Computed values

C6H6N2O4S (Cc, #9), [001], [010] shear strain component = +0.75% / MACE-MPA-0+D3(BJ) (machine-learned potential) (remark: doubtful: it relaxed to a cell whose proportions differ from the given one's by over 8%) / energy relative to the unstrained cell: 0.011 meV/atom / shear stress: 0.033 GPa
TiNi3Ge2 (P63/mmc), -1.6% uniaxial strain along [0001] / SevenNet-0 (machine-learned potential) / energy relative to the unstrained cell: 1.184 meV/atom / uniaxial stress, positive in tension: -1.899 GPa
rock salt cadmium monosulfide, ε_biax = +1.2% in the (111) plane / PET-MAD-S 1.6 (machine-learned potential) / energy relative to the unstrained cell: 2.455 meV/atom / mean in-plane stress, positive in tension: 1.599 GPa
Ag2Cs3I (P4/mmm, #123), uniaxially strained by +3% along [100] / MACE-MPA-0 (machine-learned potential) / energy relative to the unstrained cell: 2.101 meV/atom / uniaxial stress, positive in tension: 0.467 GPa
triclinic disilver dimolybdate, ε_biax = -1% in the (100) plane / PET-MAD-S 1.6 (machine-learned potential) / energy relative to the unstrained cell: 0.668 meV/atom / mean in-plane stress, positive in tension: -0.773 GPa
PdUSb2 (P4/nmm, #129), ε_biax = +2% in the (001) plane / SevenNet-l3i5 (machine-learned potential) / energy relative to the unstrained cell: 5.252 meV/atom / mean in-plane stress, positive in tension: 1.797 GPa
WMg4Te3O16 (C2, #5), ε_biax = -1% in the (001) plane / DFT-r2SCAN / energy relative to the unstrained cell: 2.210 meV/atom / mean in-plane stress, positive in tension: -2.946 GPa
TeI4 (I41/amd), +2.4% biaxial strain in the (001) plane, other dimensions held / HSE06+D3 / energy relative to the unstrained cell: 1.169 meV/atom / mean in-plane stress, positive in tension: 0.233 GPa
Mg2PN3 (Cmc21), +0.75% uniaxial strain along [001] / MACE-MPA-0 (machine-learned potential) / energy relative to the unstrained cell: 0.333 meV/atom / uniaxial stress, positive in tension: 1.303 GPa
hexagonal GaInO3, [1-100], [0001] shear strain component = +0.75% / DFT-r2SCAN / energy relative to the unstrained cell: 0.197 meV/atom / shear stress: 0.748 GPa
HfTa2Ge2 (P4/mbm), +2% uniaxial strain along [110], other dimensions held / PET-OMat-S (machine-learned potential) / energy relative to the unstrained cell: 5.714 meV/atom / uniaxial stress, positive in tension: 5.116 GPa
Cu2HgSnS3Te (Cm), +1.8% shear strain between [001] and [010] / PET-OMat-S (machine-learned potential) / energy relative to the unstrained cell: 0.572 meV/atom / shear stress: 0.427 GPa
AuIrS4 (P2/m, #10), ε_biax = +1.5% in the (001) plane / DFT-r2SCAN / energy relative to the unstrained cell: 5.326 meV/atom / mean in-plane stress, positive in tension: 2.933 GPa
AgPd4 (R-3m, #166), uniaxially strained by -1% along [11-20] / DFT-PBEsol / energy relative to the unstrained cell: 0.771 meV/atom / uniaxial stress, positive in tension: -1.797 GPa
ferroelectric perovskite cadmium metatitanate (Pna2_1, #33), ε_biax = -1.5% in the (010) plane / DFT-PBEsol / energy relative to the unstrained cell: 4.605 meV/atom / mean in-plane stress, positive in tension: -4.511 GPa
Sr3Sb2O8 (R-3m), +2% biaxial strain in the (0001) plane / PET-OMAD-S (machine-learned potential) / energy relative to the unstrained cell: 4.089 meV/atom / mean in-plane stress, positive in tension: 2.059 GPa
Cu4Pd (P4_2/m, #84), ε_biax = +1.2% in the (001) plane / PET-MAD-S 1.6 (machine-learned potential) / energy relative to the unstrained cell: 1.113 meV/atom / mean in-plane stress, positive in tension: 1.156 GPa
ordered Zr0.5Ti3.5AuAg (I4mm, #107), ε_biax = +0.75% in the (001) plane / EAM (force field) (remark: doubtful: it relaxed to a cell whose proportions differ from the given one's by over 8%) / energy relative to the unstrained cell: 0.410 meV/atom / mean in-plane stress, positive in tension: 0.456 GPa
Mg2PbSnSe2Te2 (P3m1, #156), ε_biax = -1% in the (0001) plane / PET-OMAD-S (machine-learned potential) / energy relative to the unstrained cell: 1.223 meV/atom / mean in-plane stress, positive in tension: -0.631 GPa
La2Zr2O7 (C2/m), -3% biaxial strain in the (001) plane / DFT-PBEsol / energy relative to the unstrained cell: 16.74 meV/atom / mean in-plane stress, positive in tension: -4.906 GPa
TlKMg2Cs2Te4 (Cm, #8), [100], [010] shear strain component = +3% / MACE-MPA-0 (machine-learned potential) / energy relative to the unstrained cell: 1.316 meV/atom / shear stress: 0.323 GPa
Pb3Mg2Se3S2 (Imm2, #44), +1.5% [100] uniaxial strain, lateral dimensions fixed / SevenNet-0 (machine-learned potential) / energy relative to the unstrained cell: 1.514 meV/atom / uniaxial stress, positive in tension: 1.264 GPa
Mg2Si (dimagnesium silicide) (Fm-3m, #225), uniaxially strained by +2.4% along [111] / optB88-vdW / energy relative to the unstrained cell: 3.930 meV/atom / uniaxial stress, positive in tension: 2.427 GPa
corundum-type divanadium trioxide (R-3c, #167), ε_biax = +1% in the (11-20) plane / MACE-MPA-0 (machine-learned potential) / energy relative to the unstrained cell: 1.565 meV/atom / mean in-plane stress, positive in tension: 2.379 GPa